{"formula": "In2GaSb3", "sg": "P3m1", "case": "neutral Cu interstitial, 24-atom cell, from the pure elements", "xc": "PBEsol", "E_f [eV]": 1.2}
{"formula": "orthorhombic Au2K2GeSe4", "sg": "Fddd", "xc": "PBE", "cell volume per atom [Å³/atom]": 30}
{"formula": "rhombohedral HfSiC2", "sg": "R3m", "case": "nitrogen replacing carbon (N_C) (next to 1 Hf and 3 Si), site fraction 1/14", "xc": "LDA", "lattice parameter along the a axis [Å]": 3.239, "lattice parameter c [Å]": 16.70, "average distance from the dopant site to its 4 nearest neighbors [Å]": 2.017, "atomic volume change ΔΩ/Ω_0 [%]": -0.729}
{"formula": "W2B", "sg": "I4/mcm", "case": "V substituting for W, 1 in 16", "xc": "r2SCAN+SOC", "density of states within about 0.4 eV of the Fermi energy [states/eV per atom]": 0.491}
{"formula": "PbSnSSe", "sg": "R3m", "xc": "WC", "bulk modulus [GPa]": 58}
{"formula": "Mg2ZnO3", "sg": "C2/m", "xc": "HSE06@PBE", "theoretical E_g^dir [eV]": 5.011}
{"formula": "orthorhombic CoMgGeO4", "sg": "Imma", "case": "aluminum replacing germanium (Al_Ge), site fraction 1/4", "xc": "r2SCAN", "remark": "doubtful: it includes the strain energy of another functional's geometry", "ΔE_sub [eV]": -3.0}
{"formula": "ZrTaSnSe6", "case": "sheet", "xc": "PBE", "mean nearest-neighbour distance [Å]": 2.646, "thickness excluding van der Waals radii [Å]": 3.258, "lattice parameter along the a axis [Å]": 3.717, "lattice parameter b [Å]": 19.98, "mean nearest-neighbour (NN) distance of selenium for a coordination number of 3 [Å]": 2.700}
{"formula": "monoclinic germanium phosphide (GeP)", "sg": "C2/m", "case": "free-standing 2D crystal, 2-layer", "xc": "PBE+D3(BJ)", "reciprocal of the direction-averaged inverse hole effective mass [m_e]": 0.421}
{"formula": "tetragonal Ga4Ti2Y", "sg": "I4/mmm", "case": "silicon replacing gallium (Si_Ga), x_Si = 6.25%", "xc": "r2SCAN", "lattice parameter along the a axis [Å]": 6.688, "lattice parameter c [Å]": 5.467, "average distance from the dopant site to its 9 nearest neighbors [Å]": 2.774, "atomic volume change ΔΩ/Ω_0 [%]": -0.572}
{"formula": "tetragonal tungsten disilicide", "sg": "I4/mmm", "case": "chromium replacing tungsten (Cr_W), site fraction 1/9", "xc": "MACE-MPA-0 (machine-learned potential)", "ΔE_sub [eV]": 0.4}
{"formula": "(11-20) trigonal B2AsSb surface", "sg": "P3m1", "case": "t_film = 5.3 Å", "xc": "PBE", "mean nearest-neighbour distance [Å]": 2.086, "slab thickness between the outermost nuclei [Å]": 4.085, "shortest interatomic distance [Å]": 1.995}
{"formula": "rock-salt vanadium carbide", "sg": "Fm-3m", "case": "titanium replacing vanadium (Ti_V), x_Ti = 6.25%", "xc": "PBEsol", "density of states within about 0.4 eV of the Fermi energy [states/eV per atom]": 0.524}
{"formula": "Cd4ZnTe5", "sg": "Imm2", "case": "(100) surface, 6.9 Å film", "xc": "PBEsol", "remark": "doubtful: it includes the strain energy of another functional's geometry", "E_surf [J/m^2]": 0.3}
{"formula": "monoclinic AlInAs2", "sg": "Cm", "xc": "AM05", "remark": "doubtful: it includes the strain energy of another functional's geometry", "formation energy from the elements [eV/atom]": -0.3}
{"formula": "(100) tetragonal Ga3As2Bi surface", "sg": "I-4m2", "case": "t_film = 6.3 Å", "xc": "LDA", "electron work function [eV]": 4.7}